Relaxed structures from a DFT study of C on In's site at the In core of the 90° Shockley partial in InP (F-43m)

They can include metastable forms and reference structures, such as a clean host or a free molecule. Learned potentials proposed many of the starting structures, and made any amorphous part.

The defect in the dipole's cell (CIn287P288, charge +1), relaxed in r2SCAN:
576
Lattice="20.4103 -20.5032 0.021 22.9027 20.5032 -0.0398 0 0 16.707" pbc="T T T"
P 21.282 -17.511 0.021
In 23.697 -16.659 0.047
P 11.415 -10.663 0.019
In 28.307 -9.897 0.031
P 21.139 -7.263 0.001
P 28.319 -7.329 0.021
In 30.705 -6.455 0.03
In 23.548 -6.402 0
In 8.953 -6.348 0.016
P 30.783 -3.887 0.013
P 37.693 -3.93 -0.003
P 8.855 -3.784 0.018
P 23.696 -3.841 -0.005
In 3.966 -2.971 0.008
In 18.928 -2.987 -0.004
In 1.111 0.432 0.003
In 8.178 0.392 0.019
P 36.885 2.938 -0.008
P 22.052 2.988 -0.016
P 14.894 3.204 0.048
In 17.313 3.924 0.016
In 24.475 3.859 -0.017
P 24.596 6.416 -0.008
P 31.881 6.361 0.037
P 17.436 6.459 0.005
In 19.833 7.288 -0.004
In 27.017 7.266 -0.002
In 34.306 7.254 -0.01
P 12.652 9.79 -0.015
P 19.839 9.837 0.006
P 27.054 9.829 -0.008
In 15.045 10.628 0.028
In 22.236 10.696 -0.009
In 29.472 10.691 0.006
P 22.184 13.254 -0.015
P 29.444 13.258 -0.016
In 17.393 14.026 -0.006
In 24.589 14.109 -0.022
In 19.639 17.494 -0.034
P 3.538 -0.43 0.067
In 31.864 3.78 0.11
In 10.267 3.91 0.068
P 15.007 13.174 0.087
In 33.184 -3.099 0.29
In 14.486 0.709 0.273
P 33.93 -0.624 0.901
In 11.975 0.732 1.649
P 36.003 -0.636 1.741
P 12.75 -3.713 1.938
In 12.671 -6.296 2.032
P 30.048 -0.508 2.005
In 25.382 0.438 1.99
In 40.843 0.446 2.038
In 23.223 17.512 2.048
P 22.838 20.059 2.042
P 17.64 -17.506 2.088
In 20.054 -16.647 2.092
P 19.915 -14.093 2.09
P 27.075 -14.056 2.063
In 15.03 -13.263 2.095
In 22.319 -13.237 2.086
P 29.48 -10.813 2.124
P 15.035 -10.682 2.091
P 22.285 -10.683 2.086
In 31.857 -9.935 2.095
In 10.213 -9.759 2.113
In 17.463 -9.822 2.092
In 24.683 -9.823 2.087
P 31.843 -7.397 2.099
P 17.516 -7.254 2.097
P 24.722 -7.27 2.086
P 10.23 -7.17 2.099
In 19.944 -6.405 2.091
In 27.128 -6.447 2.086
P 27.231 -3.886 2.076
P 5.233 -3.797 2.106
P 20.099 -3.844 2.095
In 36.511 -3.15 2.102
In 29.624 -3.051 2.094
In 22.524 -2.97 2.079
In 7.654 -2.888 2.149
In 15.274 -2.935 2.057
P 15.866 -0.435 2.112
P 22.937 -0.429 2.056
In 4.774 0.443 2.135
In 18.254 0.428 2.097
P 4.533 3.002 2.124
P 18.481 2.985 2.075
P 25.697 2.987 2.06
In 35.547 3.722 2.079
In 28.155 3.822 2.071
In 6.918 3.925 2.06
In 20.882 3.853 2.078
P 35.507 6.321 2.067
P 21.002 6.41 2.084
P 28.24 6.391 2.08
P 13.842 6.487 2.079
In 9.094 7.122 2.075
In 30.674 7.241 2.13
In 16.253 7.269 2.098
In 23.405 7.279 2.083
P 16.237 9.807 2.117
P 23.438 9.84 2.081
P 30.704 9.825 2.095
In 18.631 10.663 2.097
In 25.849 10.703 2.079
P 18.581 13.213 2.094
P 25.817 13.267 2.07
In 20.969 14.085 2.077
In 28.233 14.14 2.074
P 20.836 16.641 2.057
In 34.22 -6.558 2.224
P 33.033 2.881 2.249
In 13.665 3.971 2.167
P 7.233 -0.333 2.252
P 34.164 -4.018 2.41
P 11.177 3.248 2.467
In 32.35 0.411 2.65
P 12.346 -0.436 3.919
In 28.827 0.422 4.037
In 37.081 0.425 3.991
In 11.634 -2.9 4.099
P 26.442 -0.451 4.129
P 39.559 -0.445 4.055
In 1.128 0.433 4.148
P 14.921 2.954 4.125
P 36.856 2.971 4.148
P 8.401 3.332 4.114
In 39.298 3.841 4.128
C 10.244 3.984 4.113
P 10.255 5.936 4.117
P 24.44 16.651 4.139
In 19.627 17.515 4.132
P 21.26 -17.516 4.176
In 23.658 -16.653 4.179
P 16.277 -14.102 4.178
P 23.505 -14.103 4.175
In 18.698 -13.245 4.177
In 25.891 -13.244 4.165
P 11.419 -10.673 4.194
P 18.675 -10.684 4.177
P 25.854 -10.699 4.172
In 28.262 -9.91 4.168
In 13.834 -9.765 4.172
In 21.088 -9.83 4.175
P 28.256 -7.368 4.175
P 21.139 -7.271 4.175
P 13.861 -7.178 4.153
In 30.661 -6.609 4.187
In 16.313 -6.364 4.182
In 23.545 -6.405 4.172
In 9.029 -6.236 4.191
P 30.641 -4.086 4.166
P 37.693 -3.926 4.203
P 16.433 -3.798 4.187
P 23.686 -3.85 4.167
P 9.068 -3.625 4.195
In 3.938 -2.983 4.182
In 18.902 -2.968 4.178
In 26.095 -3.001 4.162
P 3.532 -0.442 4.171
P 19.342 -0.432 4.225
In 14.74 0.382 4.227
In 21.779 0.436 4.172
P 29.351 2.943 4.182
P 22.067 2.988 4.164
In 17.309 3.834 4.164
In 24.492 3.853 4.154
P 17.41 6.388 4.18
P 24.613 6.416 4.164
P 31.877 6.353 4.242
In 12.592 7.136 4.168
In 34.308 7.24 4.163
In 19.808 7.25 4.172
In 27.032 7.281 4.165
P 12.583 9.7 4.176
P 19.828 9.805 4.176
P 27.079 9.852 4.164
In 14.998 10.546 4.211
In 22.225 10.677 4.17
In 29.5 10.738 4.174
P 22.176 13.235 4.162
P 29.509 13.323 4.157
In 17.37 14.015 4.188
In 24.579 14.096 4.156
In 8.446 0.677 4.288
In 31.847 3.772 4.331
P 15.002 13.098 4.263
In 32.925 -3.135 4.488
P 32.249 -0.644 5.127
In 10.861 0.685 5.601
P 11.158 3.286 5.712
P 30.17 -0.642 5.948
P 36.118 -0.508 6.135
In 40.816 0.431 6.144
In 13.69 3.898 6.112
P 29.477 -10.802 6.217
In 29.583 -3.138 6.238
In 7.623 -2.86 6.237
P 7.041 -0.345 6.226
In 25.353 0.452 6.244
P 4.515 2.999 6.195
In 6.913 3.904 6.191
In 28.121 3.852 6.245
P 13.837 6.427 6.247
In 9.091 7.129 6.172
P 25.813 13.255 6.241
In 20.969 14.093 6.245
In 28.227 14.129 6.24
P 20.832 16.652 6.223
In 23.221 17.524 6.223
P 22.849 20.074 6.192
P 17.618 -17.516 6.258
In 20.04 -16.66 6.262
P 19.906 -14.103 6.268
P 27.078 -14.07 6.258
In 15.072 -13.219 6.268
In 22.311 -13.247 6.266
P 15.052 -10.651 6.258
P 22.276 -10.69 6.267
In 31.848 -9.911 6.281
In 10.216 -9.76 6.282
In 17.479 -9.81 6.265
In 24.673 -9.831 6.257
P 31.842 -7.371 6.294
P 24.707 -7.28 6.263
P 10.231 -7.169 6.278
P 17.528 -7.25 6.259
In 27.115 -6.475 6.264
In 19.953 -6.403 6.264
In 12.673 -6.301 6.268
P 27.193 -3.918 6.262
P 5.22 -3.813 6.259
P 20.104 -3.846 6.259
P 12.751 -3.714 6.269
In 36.502 -3.057 6.273
In 22.529 -2.978 6.259
In 15.259 -2.923 6.305
P 22.942 -0.438 6.26
In 4.648 0.435 6.274
In 18.129 0.426 6.317
P 18.465 2.973 6.257
P 25.679 2.999 6.254
In 20.876 3.841 6.254
In 35.64 3.846 6.278
P 20.998 6.4 6.259
P 28.23 6.414 6.262
P 35.556 6.407 6.253
In 16.241 7.249 6.269
In 23.404 7.268 6.252
In 30.661 7.269 6.306
P 16.234 9.791 6.295
P 23.437 9.83 6.255
P 30.7 9.845 6.269
In 18.63 10.647 6.261
In 25.849 10.692 6.252
P 18.589 13.196 6.264
In 34.231 -6.549 6.363
P 15.672 -0.389 6.445
P 33.218 2.939 6.43
P 34.188 -4.003 6.483
In 33.839 0.461 6.82
P 10.598 -0.34 7.973
In 10.265 3.928 8.149
In 11.281 -2.844 8.227
In 29.122 0.43 8.192
In 37.358 0.403 8.166
P 14.87 3.108 8.25
P 21.283 -17.512 8.332
In 23.697 -16.661 8.314
P 23.524 -14.105 8.345
In 25.9 -13.205 8.343
P 25.881 -10.662 8.339
In 28.303 -9.89 8.311
P 28.317 -7.323 8.338
P 13.893 -7.221 8.336
P 8.863 -3.757 8.347
In 26.104 -2.974 8.343
P 39.745 -0.452 8.279
P 26.635 -0.443 8.262
In 1.126 0.432 8.343
In 21.766 0.439 8.335
P 36.886 2.938 8.344
P 7.937 2.987 8.315
P 22.055 2.989 8.348
P 29.385 2.973 8.312
In 17.279 3.889 8.309
In 24.478 3.861 8.344
In 39.303 3.855 8.321
P 24.598 6.418 8.347
P 10.268 6.454 8.304
In 12.667 7.261 8.336
In 19.823 7.275 8.347
In 34.306 7.255 8.346
P 12.652 9.795 8.339
P 27.057 9.834 8.346
In 22.233 10.692 8.341
P 22.184 13.251 8.334
P 29.451 13.269 8.336
In 17.393 14.027 8.349
In 24.589 14.109 8.329
P 24.46 16.668 8.31
In 19.639 17.495 8.32
P 16.283 -14.088 8.36
In 18.704 -13.234 8.359
P 11.416 -10.662 8.375
P 18.675 -10.672 8.36
In 13.842 -9.794 8.356
In 21.09 -9.82 8.358
P 21.136 -7.26 8.36
In 30.703 -6.451 8.369
In 16.336 -6.394 8.357
In 23.547 -6.4 8.354
In 8.958 -6.326 8.361
P 30.783 -3.883 8.358
P 37.693 -3.929 8.351
P 16.484 -3.84 8.359
P 23.693 -3.839 8.352
In 3.968 -2.967 8.354
In 18.931 -2.987 8.358
P 19.363 -0.453 8.358
P 3.559 -0.425 8.4
In 8.191 0.417 8.356
P 17.428 6.431 8.356
P 31.882 6.361 8.391
In 27.019 7.27 8.353
P 19.835 9.828 8.352
In 15.047 10.629 8.387
In 29.476 10.7 8.358
P 15.007 13.174 8.44
In 31.864 3.78 8.466
In 33.185 -3.097 8.639
In 14.529 0.579 8.561
P 33.93 -0.621 9.252
In 12.047 0.61 9.841
P 36.003 -0.627 10.094
P 12.739 -3.681 10.273
P 11.397 3.064 10.285
P 17.654 -17.5 10.432
In 20.074 -16.648 10.427
P 19.924 -14.095 10.439
P 27.089 -14.058 10.417
In 22.33 -13.246 10.436
P 22.296 -10.689 10.436
P 29.459 -10.691 10.429
In 31.864 -9.896 10.441
In 24.695 -9.826 10.435
P 31.848 -7.362 10.445
P 24.727 -7.274 10.436
P 10.228 -7.157 10.448
In 27.135 -6.456 10.424
In 12.666 -6.269 10.381
P 27.235 -3.892 10.423
In 29.626 -3.051 10.443
In 22.523 -2.969 10.439
In 15.271 -2.916 10.418
P 30.049 -0.508 10.357
P 22.935 -0.428 10.424
In 25.382 0.434 10.351
In 40.857 0.452 10.386
P 4.412 2.979 10.415
P 18.438 2.993 10.408
P 25.694 2.984 10.422
In 35.553 3.724 10.434
In 28.153 3.821 10.428
In 6.767 3.905 10.384
In 13.763 3.947 10.378
In 20.849 3.853 10.424
P 35.51 6.323 10.422
P 20.995 6.409 10.437
P 28.24 6.39 10.435
P 13.846 6.477 10.435
In 9.069 7.276 10.392
In 16.249 7.27 10.446
In 23.399 7.277 10.435
P 23.434 9.838 10.432
P 30.705 9.828 10.447
In 18.641 10.666 10.445
In 25.845 10.7 10.432
P 18.589 13.218 10.446
P 25.813 13.263 10.422
In 20.975 14.09 10.427
In 28.228 14.134 10.427
P 20.842 16.646 10.408
In 23.229 17.517 10.398
P 22.854 20.065 10.388
In 15.034 -13.261 10.452
P 15.037 -10.679 10.45
In 17.465 -9.818 10.453
In 10.212 -9.749 10.464
P 17.516 -7.249 10.463
In 19.945 -6.402 10.453
P 5.226 -3.807 10.454
P 20.096 -3.84 10.462
In 36.516 -3.139 10.454
In 7.648 -2.905 10.486
P 15.895 -0.427 10.489
In 4.803 0.434 10.477
In 18.268 0.433 10.467
In 30.674 7.244 10.483
P 16.25 9.812 10.468
In 34.228 -6.539 10.575
P 7.263 -0.363 10.585
P 33.037 2.883 10.603
P 34.168 -4.002 10.763
In 32.35 0.413 11.002
P 12.288 -0.39 12.234
In 37.09 0.431 12.344
In 11.63 -2.866 12.443
P 39.572 -0.431 12.405
In 28.829 0.418 12.392
P 21.244 -17.518 12.53
In 23.641 -16.659 12.532
P 16.285 -14.102 12.532
P 23.514 -14.108 12.529
In 18.708 -13.249 12.53
In 25.904 -13.248 12.522
P 11.418 -10.667 12.545
P 18.685 -10.688 12.531
P 25.861 -10.7 12.526
In 28.258 -9.881 12.525
In 13.83 -9.751 12.524
In 21.101 -9.837 12.529
P 21.148 -7.277 12.53
P 28.257 -7.343 12.529
P 13.853 -7.16 12.505
In 30.666 -6.597 12.541
In 23.554 -6.41 12.525
In 16.305 -6.345 12.543
In 9.026 -6.234 12.544
P 30.644 -4.075 12.519
P 23.692 -3.854 12.522
P 9.059 -3.627 12.546
In 3.942 -2.987 12.534
In 18.888 -2.954 12.539
In 26.104 -3.015 12.517
P 26.447 -0.462 12.485
P 3.55 -0.442 12.518
In 1.143 0.435 12.498
In 21.768 0.439 12.54
P 29.353 2.941 12.536
P 14.882 2.981 12.468
P 22.038 2.992 12.516
P 36.869 2.976 12.5
P 7.891 3.096 12.486
In 17.278 3.836 12.513
In 24.471 3.85 12.507
In 39.317 3.841 12.481
In 10.277 3.93 12.472
P 17.405 6.393 12.532
P 24.606 6.413 12.517
P 10.272 6.469 12.472
In 34.309 7.245 12.515
In 12.66 7.302 12.517
In 19.801 7.252 12.525
In 27.028 7.277 12.518
P 12.648 9.835 12.525
P 19.829 9.808 12.529
P 27.075 9.848 12.516
In 22.225 10.679 12.523
In 29.497 10.734 12.526
P 22.177 13.237 12.515
P 29.505 13.318 12.51
In 17.399 14.049 12.54
In 24.578 14.097 12.508
P 24.44 16.654 12.492
In 19.643 17.532 12.485
P 37.708 -3.899 12.556
P 16.415 -3.776 12.56
P 19.329 -0.419 12.609
In 14.693 0.407 12.563
P 31.878 6.355 12.595
In 15.057 10.622 12.562
P 15.031 13.158 12.616
In 8.377 0.58 12.738
In 31.849 3.773 12.684
In 32.928 -3.126 12.841
P 32.251 -0.638 13.481
In 10.842 0.605 14.073
P 30.173 -0.642 14.305
P 36.122 -0.5 14.487
In 40.825 0.437 14.499
P 22.858 20.08 14.544
P 17.63 -17.511 14.62
In 20.057 -16.661 14.633
P 19.912 -14.105 14.625
P 27.09 -14.066 14.621
In 22.32 -13.257 14.622
In 15.074 -13.217 14.618
P 22.288 -10.698 14.623
P 29.462 -10.696 14.617
P 15.052 -10.647 14.606
In 31.86 -9.879 14.64
In 10.213 -9.759 14.634
In 17.481 -9.81 14.614
In 24.685 -9.833 14.615
P 24.714 -7.282 14.62
P 10.226 -7.169 14.632
P 17.53 -7.249 14.608
In 27.126 -6.486 14.637
In 19.956 -6.403 14.612
In 12.663 -6.281 14.62
P 27.2 -3.927 14.624
P 5.198 -3.843 14.617
P 20.104 -3.847 14.607
P 12.721 -3.691 14.633
In 29.588 -3.139 14.597
In 22.53 -2.98 14.61
In 36.508 -3.048 14.628
In 7.609 -2.928 14.612
P 22.944 -0.44 14.616
In 4.625 0.428 14.647
In 25.355 0.448 14.597
P 4.401 2.985 14.611
P 18.421 2.989 14.627
P 25.673 2.995 14.601
P 11.405 3.056 14.619
In 20.845 3.839 14.61
In 35.645 3.847 14.629
In 6.769 3.893 14.594
In 13.79 3.879 14.572
In 28.117 3.85 14.594
P 13.839 6.429 14.584
P 20.99 6.399 14.613
P 28.228 6.411 14.614
P 35.558 6.409 14.604
In 9.073 7.266 14.566
In 16.235 7.258 14.619
In 23.397 7.263 14.605
P 16.246 9.803 14.648
P 23.43 9.824 14.609
P 30.698 9.843 14.622
In 18.64 10.654 14.618
In 25.842 10.681 14.605
P 18.597 13.204 14.618
P 25.801 13.243 14.596
In 20.976 14.098 14.6
In 28.214 14.106 14.593
P 20.838 16.658 14.577
In 23.226 17.528 14.579
P 31.849 -7.342 14.653
In 34.239 -6.53 14.72
In 15.224 -2.882 14.672
P 6.991 -0.439 14.656
In 18.066 0.442 14.682
In 30.66 7.268 14.658
P 34.192 -3.987 14.838
P 15.58 -0.331 14.828
P 33.223 2.941 14.783
In 33.842 0.462 15.175
P 10.602 -0.374 16.481
In 29.125 0.43 16.546
In 37.358 0.403 16.523
In 11.27 -2.869 16.64
P 39.746 -0.453 16.629
P 26.639 -0.444 16.614
P 16.282 -14.089 16.712
P 23.522 -14.104 16.715
In 18.703 -13.236 16.711
In 25.896 -13.2 16.688
P 18.676 -10.674 16.708
P 25.882 -10.658 16.708
In 13.841 -9.793 16.703
In 21.091 -9.823 16.705
P 13.891 -7.22 16.679
In 16.333 -6.391 16.701
P 16.479 -3.835 16.696
In 26.106 -2.974 16.697
P 19.345 -0.45 16.695
In 21.754 0.439 16.681
P 7.937 2.968 16.659
P 29.385 2.973 16.662
In 39.302 3.854 16.677
P 10.271 6.439 16.651
In 12.668 7.255 16.672
P 24.458 16.667 16.668
